Computed values

HSE06 run on h-boron nitride, Si on the B site (SiB), at the measured lattice, charge 0, spin 1/2, about C3v symmetry, nucleus: B with 3 N at 1.45 Å, 4.05 Å from the atom with the most spin, mean of 3 alike (remark: in a test radical the isotropic part was over 25% off the all-electron value) finished: ¹¹B isotropic HFCC = -0.10 MHz, A_dip(¹¹B) (A∥ = A_iso + 2A_dip) = 0.46 MHz